Computed values

Crystal; System; Functional; Remark; ¹³⁹La isotropic hyperfine coupling constant [MHz]; Anisotropic ¹³⁹La hyperfine coupling constant b (A∥ = a + 2b) [MHz]
A-La2O3; chromium-for-lanthanum substitution (Cr_La), charge +1, spin 1, about C3v symmetry, nucleus: La with 7 O at 2.36 to 2.67 Å, 3.98 Å from the atom with the most spin, mean of 6 alike; DFT-HSE06; "hardly checked against measurements for such a metal; the isotropic part lacks core polarization"; -0.87; -0.33